Calculated properties

Crystal & System & Method & Remark & Result \\
\hline
β-Ga2O3 & complex formed by F substituting for O and N substituting for O (FO–NO), charge +1, spin 1/2, on the O site with 3 Ga at a mean 1.91 Å and the O site with 3 Ga at a mean 1.87 Å, about C1 symmetry, nucleus: N with 3 Ga at 1.89 to 1.93 Å, part of the defect and with the most spin & HSE06 & - & ¹⁴N principal hyperfine coupling constant (smallest in magnitude) -7.40 MHz; principal component of A(¹⁴N) with the second-largest magnitude -7.59 MHz; largest-magnitude principal value of the ¹⁴N hyperfine tensor 117 MHz; core-polarization contribution to the ¹⁴N isotropic hyperfine coupling constant -42.2 MHz \\
polar orthorhombic Hf0.5Zr0.5O2 (space group Pca2_1) with 12.5% of the cations replaced by In and 12.5% by Nb & stress-free, one quasi-random Hf12Zr12In4Nb4O64 cell, single domain, axis 1 the long one and 3 along the polarization as counted from fluorite & HSE06 & not checked against measurements & stiffness coefficient C11 245 GPa; stiffness coefficient C22 377 GPa; stiffness coefficient C33 371 GPa; stiffness coefficient C23 119 GPa; stiffness coefficient C13 58 GPa; stiffness coefficient C12 94 GPa \\
amorphous In-Ga-Zn oxide (In:Ga:Zn = 2:3:1) & O atom (bonded to 2 In and 1 Ga at 1.86 to 2.29 Å), defect-free, quenched sample 1 & r2SCAN with semicore states & such values missed their lab check; a learned potential made the glass & ¹⁷O quadrupolar coupling constant C_Q 4.93 MHz \\
bare W(110) surface & reaction [O]* + HfCp(NMe2)3 → NMe2* + [O]Hf(C5H5)(NMe2)2 (HfCp(NMe2)3 = (cyclopentadienyl)tris(dimethylamido)hafnium) at a full inhibitor layer of butanoic acid (bound by nPrCOOH → C4H7O* + O* + ½ H2; 4.0 per nm²), 1.48 nm² cell, gas at 10 Pa & transition-state theory on r2SCAN+rVV10 & not checked against measurements; from a constrained structure, not a true saddle; with estimated vibrations & log10 of the frequency factor for reaction of the adsorbed molecule in s⁻¹ at 250 °C 8.2; log10 of the rate constant from the adsorbed state in s⁻¹ at 250 °C -29.2 \\
an adlayer of atomic C on Si/Ti-terminated C54-TiSi2(131) (axes a < b < c) & 1.11 nm² cell & r2SCAN+rVV10//rev-vdW-DF2 & not checked against measurements; the surface itself rearranges & adlayer formation energy per adsorbate at 0.9/nm², with gaseous CH4 and H2 as reference states 1.87 eV; adlayer formation energy per adsorbate at 5.4/nm², with gaseous CH4 and H2 as reference states 1.97 eV; adlayer formation energy per adsorbate at 7.2/nm², with gaseous CH4 and H2 as reference states 2.06 eV; adlayer formation energy per adsorbate at 12.7/nm², with gaseous CH4 and H2 as reference states 2.21 eV \\
free pair of neutral fluorine and rhenium atoms & lowest electronic state found, head-on collision, by centre-of-mass energy & scalar-relativistic CCSD(T) & not checked against measurements; lacks spin-orbit coupling, which matters here & r_min at 1 eV 1.454 Å; r_min at 3 eV 1.405 Å; r_min at 10 eV 1.276 Å; r_min at 30 eV 1.109 Å; r_min at 100 eV 0.891 Å \\
a bilayer of H-MoSTe (Te-Mo-S from the bottom) on WSe2 in AbA CaC stacking & sites lettered from the bottom, anions in capitals, strained to a common lattice & optB86b-vdW & not checked against measurements; sensitive to the choice of valence shells & stacking energy relative to AbA BcB -6.30 meV per unit cell; van der Waals gap (distance between facing atomic planes) 3.378 Å \\
amorphous HfO2 with 6.7 OH per nm² & dichlorobis(cyclopentadienyl)hafnium adsorbed on a full inhibitor layer of acetic acid (bound by AcOH + OH* → C2H3O2* + H2O; 6.7 per nm²), less one molecule per cell,, 1.19 nm² cell & transition-state theory on rev-vdW-DF2//r2SCAN+rVV10 & not checked against measurements; a better pose may have been missed; one patch of a glass that a learned potential made; with estimated vibrations & Arrhenius desorption activation energy of the intact molecule at 250 °C 0.57 eV; common logarithm of k_des in s⁻¹ for the molecularly adsorbed species leaving intact at 150 °C 10.9; common logarithm of k_des in s⁻¹ for the molecularly adsorbed species leaving intact at 250 °C 12.2; common logarithm of k_des in s⁻¹ for the molecularly adsorbed species leaving intact at 350 °C 13.1 \\